Simulation summary

Formula; Case; Functional; Remark; Result
clean (001) face of HfO2 in the monoclinic phase; "surface Hf atom (bonded to 4 O, and to Cl of the adsorbate; 0.9 Å below the adsorbate-free surface's top heavy atom) beside intact adsorbed SiMe3Cl, θ = 0.95 nm⁻²"; HSE06 ΔSCF on r²SCAN+rVV10 geometries; "its lab check passed, but had no case like this; the surface is metastable, as it has a lower form; at best metastable, as a reacted form is lower; a bond of the surface opens; less sure for a transition metal in a compound"; Hf 4f7/2 CLS relative to the substrate component 0.28 eV
a-Al2O3 with OH coverage of 7.2 nm⁻²; Hf atom (bonded to 4 O, and to 2 O of the surface) of intact adsorbed Hf(OtBu)4, θ = 0.45 nm⁻²; r²SCAN ΔSCF on r²SCAN+rVV10 geometries; "not checked against measurements; one small patch, and a learned potential made the glass; the surface is metastable, as it has a lower form; partly dissociated, with a bond stretched by over 18%; a bond of the surface opens; less sure for a transition metal in a compound"; "core-level Hf 4f7/2 binding-energy shift (relative to Hf bonded to 4 O in gaseous Hf(OtBu)4) 0.47 eV; initial-state part of the Hf 4f7/2 shift (relative to Hf bonded to 4 O in gaseous Hf(OtBu)4) 1.19 eV; final-state (screening) part of the Hf 4f7/2 shift (relative to Hf bonded to 4 O in gaseous Hf(OtBu)4) -0.72 eV"
GaN(10-10) with one NH2 on each surface Ga atom and one H on each surface N atom; "Hf atom (in C6H18HfN3; bonded to 3 N, and to 2 N of the surface) of the adsorbed product of the step N-H* + Hf(NMe2)4 → N-Hf(NMe2)3* + HNMe2, θ = 1.01 nm⁻²"; r²SCAN ΔSCF on r²SCAN+rVV10 geometries; "not checked against measurements; the product may have lower forms; less sure for a transition metal in a compound"; "ΔBE(Hf 4f7/2) vs. Hf bound to 4 N in Hf(NMe2)4(g) -1.15 eV; initial-state Hf 4f7/2 CLS referenced to Hf bonded to 4 N in Hf(NMe2)4 vapor -0.19 eV; Hf 4f7/2 final-state shift ΔE_fs, referenced to Hf bonded to 4 N in the free Hf(NMe2)4 molecule -0.96 eV"
hydroxylated monoclinic ZrO2(-111), with 4.5 bridging OH per nm²; "Hf atom (in C6H17HfN2O; bonded to 2 N and O, and to 2 O of the surface) of the adsorbed product of the step O-Hf(NEtMe)3* + H2O → O-Hf(NEtMe)2(OH)* + HNEtMe (earlier: Hf(NEtMe)4 binds at O-H and loses NEtMe as HNEtMe), coverage 0.75 per nm²"; r²SCAN ΔSCF on r²SCAN+rVV10 geometries; "not checked against measurements; the product may have lower forms; less sure for a transition metal in a compound"; "hafnium 4f7/2 photoemission binding-energy shift ΔE_b, referenced to Hf bound to 4 N in tetrakis(ethylmethylamino)hafnium gas 0.19 eV; initial-state part of the Hf 4f7/2 binding-energy shift relative to Hf bonded to 4 N in gaseous Hf(NEtMe)4 0.91 eV; hafnium 4f7/2 core-level shift, final-state component, relative to Hf bonded to 4 N in gaseous TEMAH -0.72 eV"
bare Pd(111) slab; Hf atom (bonded to 4 Cl, and to 3 Pd of the surface) of intact adsorbed HfCl4, θ = 0.95 nm⁻²; r²SCAN ΔSCF on r²SCAN+rVV10 geometries; "not checked against measurements; less sure for a transition metal in a compound"; "shift in Hf 4f7/2 core ionisation energy (binding energy plus adsorbate-free surface work function) relative to hafnium attached to 4 Cl in HfCl4 gas -3.25 eV; hafnium 4f7/2 chemical shift (initial-state part, relative to hafnium bonded to 4 Cl in HfCl4 vapour, after adding the work function of the surface without adsorbates) -0.40 eV; final-state (FS) term of the Hf 4f7/2 CLS (ref. Hf bound to 4 Cl in HfCl4 gas, adsorbate-free surface WF added) -2.85 eV"
fluorinated anatase TiO2(101), with 5.2 terminal F and 5.2 bridging F per nm²; Hf atom (bonded to 4 Cl, and to F of the surface) of intact adsorbed HfCl4, coverage 0.86 per nm²; PBEsol ΔSCF on r²SCAN+rVV10 geometries; "not checked against measurements; less sure for a transition metal in a compound"; ΔBE(Hf 4f7/2) vs. gas-phase HfCl4 (reference Hf bonded to 4 Cl) -1.44 eV
a-Ta2O5 with OH coverage of 4.7 nm⁻²; "Hf atom (in C8H26HfN4; bonded to 4 N, and to 2 O of the surface) of reacted Hf(NMe2)4 (turned into C8H26HfN4 (with H2 from the slab, on O)), θ = 0.79 nm⁻²"; r²SCAN ΔSCF on r²SCAN+rVV10 geometries; "not checked against measurements; one small patch, and a learned potential made the glass; the surface is metastable, as it has a lower form; other products may be lower; less sure for a transition metal in a compound"; "ΔBE(Hf 4f7/2) vs. Hf bound to 4 N in Hf(NMe2)4(g) 0.80 eV; initial-state Hf 4f7/2 CLS referenced to Hf bonded to 4 N in Hf(NMe2)4 vapor 1.69 eV; Hf 4f7/2 final-state shift ΔE_fs, referenced to Hf bonded to 4 N in the free Hf(NMe2)4 molecule -0.89 eV"